Computed values

Compound & Symmetry & Case & Theory & Remark & Result \\
\hline
PdKH & Cmcm, #63 & neutral vacancy on the K sublattice, 36 atoms per supercell & HLE16 & - & total magnetic moment per cell 0.999 μ_B; highest spin magnetic moment among all atomic sites 0.087 μ_B \\
Li2PbGeCl6 & R3 & - & HSE06 hybrid DFT & - & computed largest gap near E$_F$ 4.744 eV; computed HOMO-LUMO gap 4.744 eV \\
Cu$_5$Co$_4$ & I4/mmm, #139 & - & r2SCAN meta-GGA & - & unit-cell edge length a 7.473 angstrom; c-axis lattice parameter 3.611 angstrom; mass density 9.116 g/cm³; average nearest-neighbor distance ⟨d$_{NN}$⟩ 2.488 angstrom; mean nearest-neighbour (NN) distance of cobalt for a coordination number of 12 2.511 angstrom \\
Pt$_2$VSSe$_5$ & - & isolated sheet & HISS & - & computed largest gap near E$_F$ 1.411 eV; computed HOMO-LUMO gap 1.411 eV; highest spin magnetic moment among all atomic sites 1.256 μ_B \\
Ca$_2$SCl$_2$ & P-3m1, #164 & - & HSE06+D3 & - & computed band-gap energy 4.86 eV \\
Sn$_2$Pb$_3$STe$_4$ & R3m, #160 & - & DFT (PBEsol) & - & stiffness matrix element C33 67.84 GPa; stiffness matrix element C44 45.91 GPa; VRH Poisson's ratio 0.256; v$_L$ (polycrystal) 3.351 km s⁻¹; polycrystalline transverse sound velocity 1.921 km s⁻¹; θ$_D$^el 202.6 K \\
HgCu$_2$SiS$_2$Se$_2$(110) surface & Fmm2, #42 & thickness t = 13.9 Å & r2SCAN meta-GGA & - & conduction band minimum below the vacuum level 5.42 eV \\
CoCuSn4 & R-3m & (11-20) surface, 8.8 Å film & HSE06 hybrid DFT & doubtful & density of states N(E) averaged over approximately E$_F$ ± 0.2 eV 0.252 states/eV per atom \\
Pd$_2$PtTe$_3$Se$_3$ & R3, #146 & isolated sheet, 1-layer & HSE06+D3(BJ) & doubtful: this k-mesh is coarse for a metal & conduction band minimum below the vacuum level 4.02 eV \\
TiZrAs$_2$(11-20) surface & P-3m1, #164 & thickness t = 3.7 Å & SG4 & - & work function 4.66 eV \\
Ti2Ru & Cmcm & (010) surface, 13.2 Å film & DFT (PBEsol) & - & work function 4.49 eV \\
SiSbTe3 & #148 & sheet, layer number N = 1 & r2SCAN+D3(BJ) & - & E$_f$ -0.06 eV per atom \\
vacancy-ordered double perovskite Cs2TeBr6 & Fm-3m & S substituting for Br, 1 in 24 & PET-OMat-S (machine-learned potential) & - & substitutional energy 1.87 eV \\
Al$_3$InMg$_2$O$_8$ & C2/m, #12 & - & HSE06 hybrid DFT & - & computed largest gap near E$_F$ 5.338 eV; computed HOMO-LUMO gap 5.338 eV \\
Zn$_2$HgCdSe$_4$ & P1, #1 & neutral Cd on the Hg site, 32-atom host supercell, chemical potentials taken from the elemental phases & rMS-RPBEl & doubtful: it includes the strain energy of another functional's geometry & formation energy E$_f$ -0.82 eV \\
Au4Si & - & (110) film, about 8 Å thick, with Ag for the outermost Au & optB88-vdW & doubtful: the gap is so narrow that the bands may be crossed or inverted & computed E$_g$^dir 0.301 eV \\
NpSe & Fm-3m & (110) surface, 6.0 Å film & HSE06 hybrid DFT & doubtful: it includes the strain energy of another functional's geometry & surface energy per unit area 0.33 J/m2 \\
Pt$_3$MnO$_8$ & R-3m, #166 & isolated sheet, thickness of 2 layers & DFT-LDA & not the ground state & cleavage energy E$_{cl}$ 0.18 J/m2 \\
α-Np(001) surface & - & thickness t = 3.5 Å & r2SCAN meta-GGA & - & surface energy per unit area 2.44 J/m2 \\
Ga$_4$InP$_2$Sb$_3$ & Cm, #8 & Ga-site Si (next to 1 P and 3 Sb), 1 out of 12 & DFT (PBEsol) & - & substitutional energy 1.10 eV \\
Lu$_2$S$_2$Te(010) surface & Immm, #71 & thickness t = 10.4 Å & r2SCAN+D3(BJ)-ATM+SOC & - & computed band-gap energy 2.29 eV \\
Hg3Zn3Se2S2Te2 & Cm & - & PET-OMat-S (machine-learned potential) & - & polycrystalline transverse sound velocity 1.689 km s⁻¹; θ$_D$^el 186.1 K \\
BiCaS$_2$Br & C2/m, #12 & S-site Cl (4-fold site), 1 out of 12 & SevenNet-0 (machine-learned potential) & - & substitutional energy -0.95 eV \\
Zn$_3$AuSr$_2$ & Fmmm, #69 & - & r2SCAN meta-GGA & - & unit-cell edge length a 8.569 angstrom; b-axis length 9.018 angstrom; c-axis lattice parameter 15.56 angstrom \\